Computed values

1. α-cristobalite SiO2(101) with 4.9 single silanols per nm², C atom (in a molecule with no bond to the surface; bonded to H and 2 C; one of 5 alike) of intact adsorbed benzaldehyde, coverage 0.61 per nm²: HSE06 ΔSCF on r2SCAN+rVV10 geometries (remark: its lab check passed, but had no case like this) C 1s core ionization energy (relative to the vacuum level of the surface with no adsorbate, calibrated using one experimental peak) 290.61 eV
2. uncovered (110) face of molybdenum, C atom (bonded to 3 H and C; one of 4 alike) of intact adsorbed SiH3(NiPr2), adsorbate coverage of 0.89 per nm²: RPBE ΔSCF on r2SCAN+rVV10 geometries (remark: its lab check passed, but had no case like this; at best metastable, as a reacted form is lower) C 1s core-electron binding energy (CEBE) from EF on a scale anchored to one measured line 285.01 eV
3. HfO2(-111) (monoclinic, hydroxylated, 2.3 terminal OH nm⁻² + 2.3 bridging OH nm⁻²), C atom (in C4H10Al; bonded to 2 H, C and Al; C-C 1.54 Å, C-Al 1.97 Å) of the adsorbed product of the step O-H* + AlEt3 → O-AlEt2* + C2H6, adsorbate coverage of 0.76 per nm²: PBEsol ΔSCF on r2SCAN+rVV10 geometries (remark: its lab check passed, but had no case like this; the product may have lower forms) C 1s core ionization energy (relative to the vacuum level of the surface with no adsorbate, calibrated using one experimental peak) 288.40 eV
4. (0001) face of ruthenium with 25% of its hcp hollows filled by oxygen in a 2×2 superstructure, C atom (bonded to 3 H and N; 1.9 Å above the adsorbate-free surface's top heavy atom; one of 7 alike) of intact adsorbed Sn(NMe2)4, adsorbate coverage of 0.99 per nm²: PBEsol ΔSCF on r2SCAN+rVV10 geometries (remark: its lab check passed, but had no case like this; at best metastable, as a reacted form is lower; a bond of the surface opens) C 1s core-electron binding energy (CEBE) from EF on a scale anchored to one measured line 284.42 eV
5. amorphous Al2O3 with a surface OH density of 7.2 nm⁻², C atom (bonded to 3 H and C; one of 3 alike) of intact adsorbed GaEt3, adsorbate coverage of 0.90 per nm²: HSE06 ΔSCF on r2SCAN+rVV10 geometries (remark: its lab check passed, but had no case like this; one small patch, and a learned potential made the glass; the surface is metastable, as it has a lower form) C 1s core ionization energy (relative to the vacuum level of the surface with no adsorbate, calibrated using one experimental peak) 289.24 eV
6. Si(100)-(2×1), with one Cl on each dimer atom, C atom (in C6H10; bonded to 2 C, and to Cl of the surface) of reacted 3-hexyne (turned into C6H10Cl (with Cl from the slab, on Si)), coverage 0.85 per nm²: HSE06 ΔSCF on r2SCAN+rVV10 geometries (remark: other products may be lower) C 1s core ionization energy (relative to the vacuum level of the surface with no adsorbate, calibrated using one experimental peak) 290.91 eV